According to GGA-PBEsol, Mo3Fe in Pm-3n (on the lattice of V3Fe) has a computed band gap of 0.00 eV.
At the DFT-LDA level, monoclinic C2Br6Zn in P21/c (at a pressure of 2 GPa) shows a computed band gap of 2.15 eV.
At the HSE level, YHO2 in P21/m shows a computed band gap of 5.82 eV.
At the GGA-PBEsol level, orthorhombic La-Zn compound LaZn4 in Cmcm shows a computed band gap of 0.00 eV.
At the HSE12s level, TaNiB in Cmcm (at 8 GPa) shows a computed band gap of 0.00 eV.
According to WC, orthorhombic yttrium cobalt copper sulfide (Y4CoCuS2) in Amm2 (biaxially strained by -3% in the (001) plane) has a computed band gap of 0.00 eV.
At the DD-r2SCANH level, tetragonal sodium uranium fluoride (Na2UF8) in I4/mmm (+3.6% biaxial strain parallel to (001), zero out-of-plane strain) shows a computed band gap of 8.44 eV.
According to r²SCAN, monoclinic barium bismuth oxide (Ba2Bi2O5) in P21/c (+1.5% uniaxial deformation along [010]) has a computed band gap of 2.25 eV.
According to OFR2, L11 PtCu in R-3m (+0.8% biaxial strain in the (10-10) plane) has a computed band gap of 0.00 eV.
At the OFR2 level, tetragonal gold aluminum titanium oxide (AuAlTi2O6) in P4/mmm shows a computed band gap of 0.00 eV.
According to HISS, NbAuIn in P63/mmc has a computed band gap of 0.00 eV.
At the HSE level, orthorhombic calcium magnesium tungsten oxide (CaMgW4O10) in Amm2 (fixed CaMgV4O10 cell) shows a computed band gap of 0.00 eV.
At the DFT-LDA level, C5H10N10S2 in P-1 shows a computed band gap of 1.09 eV.
At the GGA-PBEsol level, tetragonal Fe-Pt-Ni compound Fe2PtNi9 in P4/mmm shows a computed band gap of 0.00 eV.
According to HSE06+D3(BJ), rhombohedral aluminum gallium lead bromide (AlGaPbBr6) in R3 (-0.5% uniaxial deformation along [11-20]) has a computed band gap of 3.60 eV.
According to r²SCAN, MgCdZn2Te4 in Amm2 has a computed band gap of 1.67 eV.